First-principles data

1. amorphous ternary oxide containing indium and zinc in a mole ratio of 1 to 1, O atom (bonded to 1 In and 3 Zn; 3.06 Å from the defect) at interstitial H (charge +1; as a hydroxyl; nearest metals Zn at 2.5 Å, Zn at 2.6 Å, Zn at 2.6 Å, Zn at 2.7 Å and Zn at 2.7 Å): r2SCAN (remark: not checked against measurements; a learned potential made the glass; the structure isn't a minimum in HSE06; includes a lasting rearrangement of the glass; without the cell's charged background, about 0.2 eV higher per unit of positive charge; with the core hole its sign may differ) initial-state O 1s binding-energy shift (relative to its element's mean in the defect-free film) 0.46 eV, initial-state O 1s binding-energy shift (relative to the same atom without the defect) 0.19 eV
2. amorphous indium gallium zinc oxide with an atomic ratio of In:Ga:Zn = 5:1:3, O atom (bonded to 3 In and 1 Zn; 3.02 Å from the defect) at interstitial H (charge -1; as a hydroxyl; nearest metals Zn at 2.4 Å, In at 2.6 Å, In at 2.7 Å, In at 2.7 Å and In at 2.8 Å): r2SCAN (remark: not checked against measurements; a learned potential made the glass; it may ionize in a larger cell; metals trap two of the electrons, and in HSE06 such forms are almost never as stable as charge +1; without the cell's charged background, about 0.2 eV higher per unit of positive charge; with the core hole its sign may differ) initial-state O 1s binding-energy shift (relative to its element's mean in the defect-free film) -0.31 eV, initial-state O 1s binding-energy shift (relative to the same atom without the defect) -0.21 eV